Q: What does PBEsol on r²SCAN geometries give for one impact of a neutral 5 eV F atom on TiN(100) surface without adsorbates (perpendicular impact, aimed 1.08 Å laterally from a surface N at the very top and 1.12 Å from a Ti atom 0.2 Å beneath the top, 0 K slab) (remark: not checked against measurements; one trajectory, not a mean)?
A: The irreversible energy change: relaxed slab with the F and all ejecta at rest, over the untouched slab and the free projectile is -5.48 eV.